Computed values

Formula  Symmetry  System  Method  Result  observed
Pb12Bi2Se15  Cmcm, #63  (001) slab  r²SCAN+rVV10  surface energy per unit area 0.29 J/m2  -
dilithium tungstate  C2, #5  -  r²SCANh  computed band-gap energy 4.37 eV  Li2WO4 (R-3): optical gap 4.1 eV (direct-transition Tauc fit, Kubelka-Munk Tauc plot)
BaY2Be2As4  R-3m, #166  -  r²SCAN+rVV10  V/N 22.8 Å³ per atom  -
tetraphosphorus triselenide  Pnma, #62  -  r²SCAN+rVV10  ΔE_f -0.03 eV atom⁻¹  -
ZrNi2Al4Si  I4/mmm, #139  spin-orbit: if heavy  phonons alone in r²SCAN, at 300 K  intrinsic (phonon-limited) resistivity ρ_e-ph at room temperature (r²SCAN plus SOC correction, if any) 16.37 μΩ-cm; conduction-electron mean free path at room temperature calculated with r2SCAN plus any correction for spin-orbit interaction 10.3 nm  -
Mg2MnIrO6  R3, #146  -  r2SCAN  V/N 9.9 Å³ per atom  -
delafossite copper aluminum dioxide  R-3m, #166  temperature: 300  Boltzmann equation in the hybrid HSE06  average lattice thermal conductivity at room temperature from the Boltzmann transport equation (HSE06) 61.14 W/m·K; HSE06-BTE phonon thermal conductivity at room temperature, minimised over all directions 53.29 W/m·K; max-to-min anisotropy ratio of the phonon thermal conductivity at room temperature from HSE06 BTE calculations 1.44; average phonon broadening relative to mode frequency at room temperature from the BTE with the HSE06 hybrid functional 0.83 %; proportion of lattice thermal conductivity due to interband phonon tunnelling at room temperature (Boltzmann transport, HSE06) 0.24 %  thermal conductivity 3.5 W/(m K) (delafossite, 298 K, bulk material)
K2CaTe2  I4_1/acd, #142  -  HSE06  computed minimum vertical gap between the valence and conduction bands 3.16 eV  -